| Compound | Symmetry | System | Theory | Remark | Result |
|---|---|---|---|---|---|
| gas-phase dissociation SiMe4⁺ → SiMe3 + CH3⁺ | - | - | ωB97M-V//ωB97X-D3(BJ) | not checked against measurements | dissociation energy D_0 4.44 eV |
| one N atom replacing one O atom in a-InGaZnO4 | - | O site originally coordinated by Ga (1.82 Å), Zn (2.01 Å) and In (2.11 Å) | HISS | a learned potential made the glass; not checked against measurements, and a related check on crystals missed; a single hole may be bound too weakly; one site in one model | charge-state transition level (+/0) under the CBM 1.16 eV; charge-state transition level (0/-) under the CBM 1.50 eV; charge-state transition level (+/0) referenced to the VBM 2.09 eV; charge-state transition level (0/-) referenced to the VBM 1.76 eV |
| α-cristobalite SiO2 cut along the (101) plane and hydroxylated to 4.9 Q³ Si–OH groups per nm² | - | etch step (*O)2SiF2 + MeOH(g) → (*O)SiF2(OCH3) + *OH (MeOH breaking the Si-O back bond; once the site has reacted with 1 HF), in-plane cell area of 1.63 nm² | r2SCAN+rVV10 | charges from the smooth valence density | AIM atomic charge of the reacting Si at the TS geometry 3.27 e; AIM atomic charge of the reacting H at the TS geometry 0.66 e |
| a vacancy on an inner site of N in free-standing monolayer MoSi2N4 | - | - | rev-vdW-DF2 | such values missed their lab check | charge-state transition level (+/0) referenced to the VBM 0.55 eV; charge-state transition level (+/0) under the CBM 1.21 eV; CTL (+1/0) w.r.t. vacuum -5.03 eV; charge-state transition level (0/-) referenced to the VBM 1.38 eV; charge-state transition level (0/-) under the CBM 0.39 eV; CTL (0/-1) w.r.t. vacuum -4.20 eV |
| the reaction 10 Al(CH3)2Cl(g) + TiF4(g) + 7/2 H2(g) → TiAl(s) + 4 Al(CH3)2F(g) + 5 Al(CH3)Cl2(g) + 7 CH4(g) | - | - | rev-vdW-DF2 | this method missed its lab check, putting depositions too far uphill | ΔE_elec of reaction -4.62 eV; reaction Gibbs energy at 200 °C with all gaseous species at partial pressures of 1 bar -4.25 eV; reaction Gibbs energy at 300 °C with all gaseous species at partial pressures of 1 bar -4.28 eV; reaction Gibbs energy at 400 °C with all gaseous species at partial pressures of 1 bar -4.30 eV |
| Au | Fm-3m, #225 | H at a vacancy trap site | PBEsol on rescaled r2SCAN geometries | not checked against measurements | log₁₀ c_v for 50% H trapping at 100 °C (c_v in vacancies per host atom) -5.0; log₁₀ c_v for 50% H trapping at 400 °C (c_v in vacancies per host atom) -2.8; log₁₀ c_v for 50% H trapping at 800 °C (c_v in vacancies per host atom) -1.7 |
| an isolated pair of neutral He and Cd atoms | - | lowest electronic state found, head-on collision, by centre-of-mass energy | scalar-relativistic PBE0 | not checked against measurements | internuclear separation at closest approach for E = 1000 eV 0.2784 angstrom; internuclear separation at closest approach for E = 3000 eV 0.157 angstrom |
| gas-phase negative ion formation via e⁻ + BClBr → BBr + Cl⁻ | - | - | B2GP-PLYP-D3(BJ)//ωB97X-D3(BJ) | not checked against measurements | minimum energy thermochemically required for the reaction at 0 K 0.11 eV |
| formation of CH3* and SiF* from SiFCH3* on (10-11)-oriented hexagonal MoSi2 with a terminating Si layer | - | - | optB88-vdW//rev-vdW-DF2 | the same calculation in rev-vdW-DF2 missed its lab check | intrinsic activation energy of the surface step, from the adsorbed reactant 1.18 eV |
| monoclinic (P21/c) ZrO2 with Dy on 18.8% of the cation sites and compensating vacancies on 4.69% of the O sites | - | stress-free, one quasi-random Zr26Dy6O61 cell | DFT (PBEsol) | not checked against measurements | short lattice constant of the pseudocubic cell 5.201 angstrom; second-longest pseudocubic lattice parameter 5.230 angstrom; longest pseudocubic lattice parameter 5.336 angstrom |
| the reaction TiF4* + Si* → TiF3* + SiF* on Si-terminated C54-TiSi2(111) | - | - | optB88-vdW//rev-vdW-DF2 | this method puts whole depositions too far uphill; the surface itself rearranges | Δ_rE for separately adsorbed species -0.21 eV |
| amorphous Ga-Zn mixed oxide with a molar Ga-to-Zn ratio of 1:5 | - | O atom (bonded to 1 Ga and 2 Zn at 1.81 to 1.99 Å), quenched structure 2, no defects | r2SCAN with semicore states | such values missed their lab check; a learned potential made the glass | ¹⁷O quadrupolar coupling constant C_Q 3.45 MHz |
| bare Pnma-NiSi(010) (shortest cell edge along b) | - | C atom (bonded to 2 H, N and C; one of 2 alike) of intact adsorbed HNEt2, areal coverage of 0.89 per square nanometer | RPBE ΔSCF on r2SCAN+rVV10 geometries | not checked against measurements; the thin slab distorts; the surface is metastable, as it has a lower form | core-level C 1s binding-energy shift (relative to C bonded to 2 H, N and C in gaseous HNEt2, after adding the adsorbate-free surface's work function) -0.37 eV |
| Pb2BiAuTe2S3 | Pmmn, #59 | structure optimized with r2SCAN, axes chosen so that b > c > a | PBEsol + Boltzmann transport with a constant mean free path | the same calculation in r2SCAN missed its lab check; without dispersion, so weakly bound layers or chains may lie too far apart; so anisotropic that a polycrystal's value can lie far from the mean; numerically unsure, as it hardly conducts in one direction | initial slope dρ_H/dB of the ordinary Hall resistivity for B ∥ a at 295 K (negative if electron-like) 3.54 ×10⁻¹⁰ m³/C; ordinary R_H at 295 K (H ∥ b, low-field limit, negative if electron-like) 14.8 ×10⁻¹⁰ m³/C; low-field ordinary R_H (295 K, H ∥ c) -19.6 ×10⁻¹⁰ m³/C; 295 K ordinary Hall coeff. (low field, avg. over directions, − for electrons, + for holes) -0.435 ×10⁻¹⁰ m³/C |
| gaseous NFBr2⁻ | - | doublet, much stretched, anion of: dibromofluoroamine | ωB97X-D3(BJ) | - | zero-point vibrational energy (ZPVE) 0.139 eV |
| bare (110)-oriented tungsten surface | - | ordered monolayer of the phosphonic acid C10H6F17O3P (R-PO(OH)2 → RPO3* + H2, R = 1H,1H,2H,2H-perfluorodecyl), 2.83 molecules/nm², 1 per cell | rev-vdW-DF2 | this kind of calculation missed its lab check; such tilts were far too large | tilt angle of the tails relative to the surface normal 49 ° |